Computed values

formula, space group, case, theory, E_vac − EF [eV]
PbNb3S6, P63/mcm, "(10-11) surface, ending in S over Nb, S and S", DFT-r2SCAN, 4.36
YV2Al20 intermetallic, "Fd-3m, No. 227", "(110) facet, terminated by half a plane of VAl, with 2 Al beneath", DFT-r2SCAN, 4.23
ScInSe2, R3m, "(01-12) surface, ending in In over Se", r2SCAN+rVV10, 3.83
La4Bi3 intermetallic, "I-43d, No. 220", "(100) facet, terminated by half a plane of Bi, with 2 La beneath", r2SCAN+rVV10, 3.17